Simulation summary

| Crystal | Symmetry | Functional | Formation energy [eV per atom] |
|---|---|---|---|
| tetragonal MnFeO2 | I41/a | r2SCAN+U | -1.70 |